Formula	Space group	System	Theory	Result
C3 Ge3 Sn2	P3m1	-	DFT-PBE	density 6.004 g/cm³; average nearest-neighbour interatomic distance 2.060 Å; a-axis lattice constant 3.266 Å; lattice constant c 14.71 Å; average distance from the Sn site to its first coordination shell 2.246 Å
Ir1 La1 Na1 O4	I4mm	-	rSCAN	density of states within about 0.2 eV of the Fermi energy 0.517 states/eV per atom
Co3 Ir1 Si4	R3	-	DFT-PBE	density 8.589 g/cm³; average nearest-neighbour interatomic distance 2.345 Å; a-axis lattice constant 6.404 Å; lattice constant c 7.862 Å; average distance from the Ir site to its 13 nearest neighbors 2.622 Å
S1 Se1 Zr1	-	atomically thin sheet	DFT-PBEsol	average nearest-neighbour interatomic distance 2.587 Å; vertical height h between the lowest and highest atoms 3.025 Å; a-axis lattice constant 3.681 Å; average distance from the Zr site to its 6 nearest neighbors 2.610 Å